Simulation summary

harmonic transition-state theory on optB88-vdW//rev-vdW-DF2 run on the reaction CH3NH2* → CH3NH* + H* on Ru(0001) (remark: the same calculation in rev-vdW-DF2 missed its lab check on barriers) finished: log10 k_fwd (s⁻¹) at 200 °C = 1.3, log10 k_fwd (s⁻¹) at 300 °C = 3.3, log10 k_fwd (s⁻¹) at 400 °C = 4.8, log10 of the reverse rate constant in s⁻¹ at 300 °C, per site at unit coverages = 1.4, base-10 logarithm of the reactive sticking coefficient at 300 °C = -1.8
harmonic transition-state theory on RPBE//rev-vdW-DF2 run on breakdown of CHC(C)O already adsorbed on molybdenum (110) into CCO* and CH* finished: log10 k_fwd (s⁻¹) at 200 °C = 8.2, log10 k_fwd (s⁻¹) at 300 °C = 9.1, log10 k_fwd (s⁻¹) at 400 °C = 9.7, log10 of the reverse rate constant in s⁻¹ at 300 °C, per site at unit coverages = -0.7